{"compound": "Co6CuNi5", "space_group": "Immm", "method": "PBEsol", "cell volume per atom [Å³/atom]": 10.5}
{"compound": "Fe2MnPd", "space_group": "Fm-3m", "system": "at 10 GPa", "method": "LDA", "D(E) averaged from about 0.2 eV below to about 0.2 eV above E_F [states/eV per atom]": 2.244, "average electron speed at the Fermi level [10⁵ m/s]": 1.719, "near-E_F spin polarization [%]": -12.63, "largest single-site spin moment (m_max) [Bohr magnetons]": 1.965}